{"formula": "gaseous GePhCl3", "case": "name: trichloro(phenyl)germane", "xc": "PBE0-D3(BJ)//ωB97X-D3(BJ)", "remark": "not checked against measurements", "IE_v [eV]": 9.67, "IE_ad [eV]": 9.38, "EA_adiab [eV]": 1.37, "anion VDE [eV]": 3.11}
{"formula": "gaseous HfCl(OMe)3", "case": "name: chlorotrimethoxohafnium", "xc": "PBE0-D3(BJ)//ωB97X-D3(BJ)", "remark": "not checked against measurements", "IE_v [eV]": 9.57, "IE_ad [eV]": 9.40}
{"formula": "gaseous Ti(OtBu)2", "case": "name: bis(tert-butoxo)titanium", "xc": "ωB97M-V//ωB97X-D3(BJ)", "remark": "not checked against measurements", "IE_v [eV]": 6.32, "IE_ad [eV]": 6.08, "electron affinity (vertical) [eV]": 0.59, "EA_adiab [eV]": 0.69, "anion VDE [eV]": 0.69}
{"formula": "gaseous NbF5(C2H4)", "case": "name: (ethylene)pentafluoroniobium", "xc": "B2GP-PLYP-D3(BJ)//ωB97X-D3(BJ)", "remark": "not checked against measurements", "IE_v [eV]": 11.73, "electron affinity (vertical) [eV]": 0.99, "EA_adiab [eV]": 1.94, "anion VDE [eV]": 2.78}
{"formula": "gaseous AlClBr2", "case": "name: dibromochloroaluminium", "xc": "B2GP-PLYP-D3(BJ)//ωB97X-D3(BJ)", "IE_v [eV]": 10.95, "IE_ad [eV]": 10.51}
{"formula": "gaseous InHMe", "case": "name: hydrido(methyl)indium", "xc": "PBE0-D3(BJ)//ωB97X-D3(BJ)", "remark": "not checked against measurements", "IE_v [eV]": 7.19, "IE_ad [eV]": 6.23, "electron affinity (vertical) [eV]": 0.76, "EA_adiab [eV]": 1.20, "anion VDE [eV]": 1.46}
{"formula": "gaseous Al(OEt)", "case": "name: ethoxoaluminium", "xc": "B2GP-PLYP-D3(BJ)//ωB97X-D3(BJ)", "remark": "not checked against measurements", "IE_v [eV]": 8.66, "IE_ad [eV]": 8.52}
{"formula": "gaseous CoF2(OH)", "case": "name: difluoro(hydroxo)cobalt", "xc": "CCSD(T)//ωB97X-D3(BJ)", "remark": "not checked against measurements", "IE_v [eV]": 12.10, "electron affinity (vertical) [eV]": 2.89, "EA_adiab [eV]": 3.27, "anion VDE [eV]": 3.96}
{"formula": "gaseous HfCl3I", "case": "name: trichloroiodohafnium", "xc": "ωB97M-V//ωB97X-D3(BJ)", "remark": "not checked against measurements", "IE_v [eV]": 10.18, "IE_ad [eV]": 9.85, "EA_adiab [eV]": 1.34}
{"formula": "gaseous dmamp", "case": "name: 1-dimethylamino-2-methyl-2-propoxyl radical", "xc": "CCSD(T)//ωB97X-D3(BJ)", "remark": "not checked against measurements", "IE_v [eV]": 7.95, "ionization energy (adiabatic, cation rearranged) [eV]": 4.56, "electron affinity (vertical) [eV]": 1.65, "anion VDE [eV]": 2.20}
{"formula": "gaseous SiHMe", "case": "name: hydrido(methyl)silicon", "xc": "B2GP-PLYP-D3(BJ)//ωB97X-D3(BJ)", "remark": "not checked against measurements", "IE_v [eV]": 8.61, "IE_ad [eV]": 8.18, "electron affinity (vertical) [eV]": 0.59, "anion VDE [eV]": 0.71}
{"formula": "gaseous SbCl4", "case": "name: antimony tetrachloride", "xc": "r2SCAN-D4//ωB97X-D3(BJ)", "remark": "not checked against measurements", "IE_v [eV]": 9.41, "IE_ad [eV]": 8.37, "electron affinity (vertical) [eV]": 3.42, "EA_adiab [eV]": 4.33, "anion VDE [eV]": 4.77}
{"formula": "gaseous BF3(NCMe)", "case": "name: (acetonitrile)trifluoroboron", "xc": "ωB97M-V//ωB97X-D3(BJ)", "remark": "not checked against measurements; unsure, as CCSD(T) disagrees; the double hybrid and the other functionals disagree", "IE_v [eV]": 13.21}
{"formula": "gaseous YCl3(PH3)", "case": "name: trichloro(phosphine)yttrium", "xc": "ωB97M-V//ωB97X-D3(BJ)", "remark": "not checked against measurements", "IE_v [eV]": 11.06, "IE_ad [eV]": 9.76, "electron affinity (vertical) [eV]": 0.17, "EA_adiab [eV]": 0.89, "anion VDE [eV]": 1.30}
{"formula": "gaseous SiF3(NEt2)", "case": "name: (diethylamino)trifluorosilane", "xc": "B2GP-PLYP-D3(BJ)//ωB97X-D3(BJ)", "remark": "not checked against measurements", "IE_v [eV]": 9.24, "IE_ad [eV]": 8.68}
{"formula": "gaseous SiMe3I", "case": "name: iodotrimethylsilane", "xc": "B2GP-PLYP-D3(BJ)//ωB97X-D3(BJ)", "remark": "not checked against measurements", "IE_v [eV]": 9.13, "IE_ad [eV]": 8.79}
{"formula": "gaseous RhCp(PMe3)", "case": "name: (cyclopentadienyl)(trimethylphosphine)rhodium", "xc": "r2SCAN-D4//ωB97X-D3(BJ)", "remark": "not checked against measurements; a ground state's spin is unsure", "IE_v [eV]": 5.97, "IE_ad [eV]": 5.67, "electron affinity (vertical) [eV]": 0.41, "EA_adiab [eV]": 0.78}
{"formula": "gaseous Nb(SiH3)Cl4", "case": "name: tetrachloro(silyl)niobium", "xc": "ωB97M-V//ωB97X-D3(BJ)", "remark": "not checked against measurements", "IE_v [eV]": 9.50, "ionization energy (adiabatic, cation rearranged) [eV]": 7.38, "electron affinity (vertical) [eV]": 2.46, "EA_adiab [eV]": 2.95, "anion VDE [eV]": 3.37}
{"formula": "gaseous CrH2", "case": "name: chromium dihydride", "xc": "r2SCAN-D4//ωB97X-D3(BJ)", "remark": "not checked against measurements", "IE_v [eV]": 8.81, "ionization energy (adiabatic, cation rearranged) [eV]": 6.70, "electron affinity (vertical) [eV]": 0.63, "EA_adiab [eV]": 1.27, "anion VDE [eV]": 1.98}
{"formula": "gaseous Ir(acac)(CO)", "case": "name: (acetylacetonato)(carbonyl)iridium", "xc": "B2GP-PLYP-D3(BJ)//ωB97X-D3(BJ)", "remark": "not checked against measurements", "IE_v [eV]": 7.75, "IE_ad [eV]": 7.64, "electron affinity (vertical) [eV]": 1.32, "EA_adiab [eV]": 1.75, "anion VDE [eV]": 2.52}
{"formula": "gaseous Rh(EtCp)2", "case": "name: bis(ethylcyclopentadienyl)rhodium", "xc": "r2SCAN-D4//ωB97X-D3(BJ)", "remark": "not checked against measurements", "IE_v [eV]": 4.66, "IE_ad [eV]": 4.49}
{"formula": "gaseous ZnMe2(NHMe2)", "case": "name: (dimethylamine)dimethylzinc", "xc": "r2SCAN-D4//ωB97X-D3(BJ)", "remark": "not checked against measurements", "IE_v [eV]": 8.19, "IE_ad [eV]": 7.31}
{"formula": "gaseous ZrCl3I", "case": "name: trichloroiodozirconium", "xc": "CCSD(T)//ωB97X-D3(BJ)", "IE_v [eV]": 10.22}
{"formula": "gaseous BF2Br", "case": "name: bromodifluoroborane", "xc": "ωB97M-V//ωB97X-D3(BJ)", "IE_v [eV]": 11.68, "IE_ad [eV]": 11.34}